ZnTe (F-43m), vacancy on Te's site, charge +2, no free-carrier scattering, 1e20 defects/cm³ | r2SCAN + T-matrix and Boltzmann transport (remark: this method missed its lab check on dopants that give free carriers; the defect's scattering is probably a little low; a lower structure may have been missed; this charge state may not be the stable one) | reduction of the lattice thermal conductivity at 300 K 64 % | added thermal resistivity at 300 K 98 m K/kW
zincblende Ge₀.₅Si₀.₅ (F4̄3m, No. 216), gold-on-germanium substitution (Au_{Ge}), ordered model, charge +1, no free-carrier scattering, 1e20 defects/cm³ | PBEsol (partly with r2SCAN force constants) + T-matrix and Boltzmann transport (remark: the same calculation in r2SCAN missed its lab check on dopants that give free carriers; rough, as its electronic state depends on the k-points; the real, disordered material conducts heat much less well; the force constants are rough) | reduction of the lattice thermal conductivity at 300 K 81 % | added thermal resistivity at 300 K 39 m K/kW
ZnInGaO₄ (indium gallium zinc oxide) (R3m, No. 160), cobalt-on-indium substitution (Co_{In}), ordered model, charge +1, 1 unpaired electron, no free-carrier scattering, 1e20 defects/cm³, averaged over directions | HSE06 (partly with r2SCAN force constants) + T-matrix and Boltzmann transport (remark: the same calculation in r2SCAN missed its lab check on dopants that give free carriers; the defect's scattering is probably a little low; leaves out scattering by the defect's spin or reorientation; the change in the bonds probably reaches beyond the atoms calculated; the real, disordered material conducts heat much less well; probably a little high, from the phonon mesh) | reduction of the lattice thermal conductivity at 300 K 11 % | added thermal resistivity at 300 K 5.2 m K/kW
GaN (gallium(III) nitride), lithium-on-gallium substitution (Li_{Ga}), neutral, 2 unpaired electrons, 1e20 defects/cm³, averaged over directions | HSE06 (partly with r2SCAN force constants) + T-matrix and Boltzmann transport (remark: the same calculation in r2SCAN missed its lab check; leaves out scattering by the defect's spin or reorientation; the change in the bonds probably reaches beyond the atoms calculated; from a small supercell, whose images affect the defect strongly; rough, as its distortion may be an artifact of one k-point) | reduction of the lattice thermal conductivity at 300 K 62 % | added thermal resistivity at 300 K 6.9 m K/kW
AlN (aluminum nitride), chromium-on-aluminum substitution (Cr_{Al}), charge -1, 4 unpaired electrons, no free-carrier scattering, 1e20 defects/cm³, averaged over directions | PBEsol (partly with r2SCAN force constants) + T-matrix and Boltzmann transport (remark: the same calculation in r2SCAN missed its lab check on dopants that give free carriers; the defect's scattering is probably a little low; leaves out scattering by the defect's spin or reorientation; sensitive to a small gap between the defect's levels) | reduction of the lattice thermal conductivity at 300 K 63 % | added thermal resistivity at 300 K 5.5 m K/kW
GaSb (gallium antimonide), yttrium-on-gallium substitution (Y_{Ga}), neutral, Y relaxed off the site, like an interstitial beside a vacancy, 1e20 defects/cm³ | PBEsol (partly with r2SCAN force constants) + T-matrix and Boltzmann transport (remark: the same calculation in r2SCAN missed its lab check; from a small supercell, whose images affect the defect strongly; the host's gap nearly or wholly closes in this functional) | reduction of the lattice thermal conductivity at 300 K 69 % | added thermal resistivity at 300 K 74 m K/kW
rutile germania (P4₂/mnm, No. 136), carbon-on-oxygen substitution (C_{O}), charge -1, 1 unpaired electron, no free-carrier scattering, 1e20 defects/cm³, averaged over directions | PBEsol (partly with r2SCAN force constants) + T-matrix and Boltzmann transport (remark: the same calculation in r2SCAN missed its lab check on dopants that give free carriers; the defect's scattering is probably a little low; leaves out scattering by the defect's spin or reorientation) | reduction of the lattice thermal conductivity at 300 K 8.8 % | added thermal resistivity at 300 K 2.1 m K/kW
4H-SiC (P63mc), Na on C's site, 4H polytype, hexagonal (h) C site, charge +2, 1 unpaired electron, Na relaxed off the site, like an interstitial beside a vacancy, no free-carrier scattering, 1e20 defects/cm³, averaged over directions | PBEsol (partly with r2SCAN force constants) + T-matrix and Boltzmann transport (remark: the same calculation in r2SCAN missed its lab check on dopants that give free carriers; the defect's scattering is probably a little low; leaves out scattering by the defect's spin or reorientation; may not be converged in the phonon mesh; from a small supercell, whose images affect the defect strongly; rough, as a distortion around the defect is nearly unstable; sensitive to a small gap between the defect's levels) | reduction of the lattice thermal conductivity at 300 K 69 % | added thermal resistivity at 300 K 5.2 m K/kW
diamond-cubic Ge (Fd-3m), Ta on Ge's site, charge +1, Ta relaxed off the site, like an interstitial beside a vacancy, no free-carrier scattering, 1e20 defects/cm³ | PBEsol (partly with r2SCAN force constants) + T-matrix and Boltzmann transport (remark: the same calculation in r2SCAN missed its lab check on dopants that give free carriers; from a small supercell, whose images affect the defect strongly; the host's gap nearly or wholly closes in this functional; the force constants are rough; sensitive to a small gap between the defect's levels) | reduction of the lattice thermal conductivity at 300 K 61 % | added thermal resistivity at 300 K 32 m K/kW
β-silicon nitride, iron in an interstitial position (Feᵢ), neutral, 2 unpaired electrons, 1e20 defects/cm³, averaged over directions | r2SCAN + T-matrix and Boltzmann transport (remark: this method missed its lab check; leaves out scattering by the defect's spin or reorientation; may not be converged in the phonon mesh; this method makes the pure crystal's conductivity far too high; a defect's relative effect may be much too large; rough, as an atom is too loosely held to be harmonic) | reduction of the lattice thermal conductivity at 300 K 40 %
ZnO (zinc(II) oxide), rhodium-on-zinc substitution (Rh_{Zn}), neutral, 3 unpaired electrons, 1e20 defects/cm³, averaged over directions | PBEsol (partly with r2SCAN force constants) + T-matrix and Boltzmann transport (remark: the same calculation in r2SCAN missed its lab check; leaves out scattering by the defect's spin or reorientation) | reduction of the lattice thermal conductivity at 300 K 39 % | added thermal resistivity at 300 K 14 m K/kW
c-boron nitride, chlorine-on-nitrogen substitution (Cl_{N}), neutral, 1e20 defects/cm³ | PBEsol (partly with r2SCAN force constants) + T-matrix and Boltzmann transport (remark: the same calculation in r2SCAN missed its lab check; from a small supercell, whose images affect the defect strongly) | reduction of the lattice thermal conductivity at 300 K 59 % | added thermal resistivity at 300 K 1.6 m K/kW